Simulation summary

layered LiNbO2 | DFT-r2SCAN | electron–phonon contribution to dE_g/dT near 300 K (r2SCAN phonons, no thermal expansion) -0.462 meV/K